Calculations on orthorhombic NbTaLu2O8 [Immm, orthorhombic] with GGA-PBEsol (remark: doubtful: the cell and its end members may not have kept one structure) yield an energy of mixing from LuTaO4 and LuNbO4 in the Cmmm structure of -0.012 meV/atom.